[mBEEF] Al5 Co4 Ir1 (space group Cmmm, No. 65), neutral Co antisite on the Al site (next to 6 Al, 6 Co and 2 Ir), 40-atom host supercell, chemical potentials taken from the elemental phases (remark: doubtful: it includes the strain energy of another functional's geometry): formation energy = 1.40 eV
[r²SCAN] In1 Ta3 (space group Pm-3n, No. 223), Cd on the In site, 1 out of 8: substitution energy = 0.80 eV
[HSE] Br5 Cs2 Ni1 (space group I4mm, No. 107), (100) facet, thickness t = 7.5 Å: net magnetic moment = 0.12 μB per atom
[DFT-LDA] ordered In0.4Ga0.6As0.8Sb0.2 (space group I-4m2, No. 119), neutral Ga antisite on the In site, 30-atom host supercell, chemical potentials taken from the elemental phases (remark: doubtful: it includes the strain energy of another functional's geometry): formation energy = -0.14 eV
[r²SCAN] BaInGe (space group P3m1), (11-20) surface, 4.6 Å film: work function = 3.22 eV
[r²SCAN] Cu1 Pd1 Sr2 (space group Cm, No. 8): density of states within about 0.4 eV of the Fermi level = 0.546 states/eV per atom
[MS1] Au1 Pd1 (space group Pmma, No. 51), (100) facet, thickness t = 4.7 Å: density of states within about 0.2 eV of the Fermi level = 0.911 states/eV per atom
[SevenNet-0 (machine-learned potential)] silicon telluride (space group P-31m, No. 162) (remark: doubtful: it includes the strain energy of another functional's geometry): formation energy = -0.01 eV per atom [expt.: Si2Te3 (P-31c): formation enthalpy = -18.3 kcal/mol (mass spectrometry of vapour)]
[r²SCAN] Ag1 Au1 Cu2 (space group P4/mmm, No. 123), neutral Cu vacancy, 32-atom host supercell, chemical potentials taken from the elemental phases: formation energy = 0.49 eV
[r²SCAN] Ge1 Ir1 Ti1 (space group Pnma, No. 62), neutral interstitial H, 24-atom host supercell, chemical potentials taken from the elemental phases: formation energy = 0.29 eV
[r2SCAN-L] Pt2SnBi (space group P-6m2), neutral N interstitial, 32-atom cell: density of states within about 0.4 eV of the Fermi level = 0.419 states/eV per atom
[PET-MAD-S 1.6 (machine-learned potential)] CdSnBiSb (space group I212121): bulk modulus = 39 GPa